Task: estimate the ωB97X result for AgLi2PS4 (space group I-42m).
Answer: calculated bandgap 7.94 eV

Task: estimate the DFT-HSE06 result for Al3Ru4W (space group I4/mmm) (under uniaxial strain of -0.75% in the [100] direction).
Answer: calculated bandgap 0.00 eV

Task: estimate the DD-PBE0 result for Ca2MgS3 (space group Immm).
Answer: calculated bandgap 4.10 eV

Task: estimate the r2SCAN+D3(BJ)-ATM+SOC result for Ru2Ga3 (space group I4/mmm) (-0.75% uniaxial strain along [100]).
Answer: calculated bandgap 0.00 eV

Task: estimate the r2SCAN+D3(BJ) result for Br2ClSi (space group C2/m) (at 0.5 GPa).
Answer: calculated bandgap 4.76 eV

Q: What does DFT-PBEsol give for ScSi (space group Pnma) (using the TiSi cell parameters)?
A: The calculated bandgap is 0.00 eV.
When unstrained ScSi (Cmcm) is measured, the band gap is 0 eV (metallic, no gap).

Q: What does HSEsol give for BGa3N2P2 (space group P-4m2)?
A: The calculated bandgap is 1.02 eV.

Q: What does WC give for C2HfZr (space group R3m)?
A: The calculated bandgap is 0.35 eV.

Task: estimate the DFT-HSE06 result for Ag2AlGaO4 (space group Pmma).
Answer: calculated bandgap 2.44 eV

Q: What does DFT-HSE06 give for AsCdInS (space group R3m) (under uniaxial strain of -1.5% in the [0001] direction)?
A: The calculated bandgap is 0.96 eV.

Task: estimate the DFT (LDA) result for Ti3Mo (space group Immm).
Answer: calculated bandgap 0.00 eV

Q: What does TPSS give for CaCdF4 (space group P4/mmm)?
A: The calculated bandgap is 4.65 eV.

Q: What does DFT-HSE06 give for TiNb5 (space group C2/m)?
A: The calculated bandgap is 0.00 eV.

Task: estimate the HISS+SOC result for AuFrS (space group Cmcm).
Answer: calculated bandgap 2.82 eV

Task: estimate the DFT-HSE06 result for antifluorite K2Se (space group Fm-3m).
Answer: calculated bandgap 3.09 eV

Q: What does DFT-HSE06 give for HfInSc (space group P4/nmm)?
A: The calculated bandgap is 0.00 eV.